First-principles data

GFN1-xTB (tight binding) run on trigonal Co₂NiSi₆ [P-3m1, trigonal], -1.5% biaxial strain in the (0001) plane, other dimensions held finished: E_strain = 6.607 meV atom⁻¹, average in-plane stress (tensile positive) = -5.326 GPa
GGA-PBEsol run on rock-salt scandium(III) nitride [Fm-3m, cubic], +2% biaxial strain in the (001) plane, other dimensions held finished: frequency of the lowest Γ-point optical mode (negative values denote imaginary frequencies) = 245.1 1/cm